At the HISS+SOC level, trigonal Ag2SrSe2 [P-3m1] shows a Debye temperature (elastic) of 218.4 K.

According to HSE06 hybrid DFT, tetragonal Al2PdHf [P4/mmm] has a Debye temperature (elastic) of 373.9 K.

At the GGA-PBEsol level, orthorhombic MoTaCN [Pmn21] shows a Debye temperature (elastic) of 609.7 K.

At the EAM (force field) level, Fe3Ni5 [P2/m] shows a Debye temperature (elastic) of 396.4 K.

At the GGA-PBEsol level, CsLi2Sb [R-3m] shows a Debye temperature (elastic) of 192.8 K.

According to PET-OMAD-S (machine-learned potential), rhombohedral Pd2HfTe6 [R-3] has a Debye temperature (elastic) of 121.9 K.

At the GGA-PBEsol level, MgLaPdAg [R3m] shows a Debye temperature (elastic) of 231.9 K.

According to GGA-PBEsol, trigonal ZrTiY [P3m1] has a Debye temperature (elastic) of 241.1 K.